Simulation summary

In experiments on bulk LiInSe2 (orthorhombic, Pna21), the band gap is 2.86 eV (direct). We ran HSE06 on the (10-10) surface of LiInSe2 in R-3m (6.7 Å film) and found that its calculated band gap is 2.14 eV.

When the (110) face of Hf-Ru-Zn compound Hf$_{2}$RuZn in P4/mmm (thickness t = 6.8 Å) is calculated with PBEsol, the calculated band gap is 0.00 eV.

When the Ag-Cu-Al compound Ag$_{3}$CuAl$_{3}$ in I4mm is calculated with vdW-DF-cx, the calculated band gap is 0.00 eV.

We ran v2-sregTM on Fe$_{2}$Co$_{2}$Ge (iron cobalt germanide) in R-3m and found that its calculated band gap is 0.00 eV.

When the (11-20) face of TiNb$_{3}$C$_{3}$ (titanium niobium carbide) in R3m (thickness t = 6.2 Å) is calculated with HSE06, the calculated band gap is 0.00 eV.

We ran WC on Li$_{2}$TeF$_{6}$ in P312 and found that its calculated band gap is 3.34 eV.

We ran r²SCAN+D3(BJ)-ATM on Ra$_{2}$TeF$_{2}$ in I4/mmm and found that its calculated band gap is 2.93 eV.

When the InGaNSb (100) surface in Pmn2$_{1}$ (thickness t = 11.5 Å) is calculated with r²SCAN+SOC, the calculated band gap is 0.37 eV.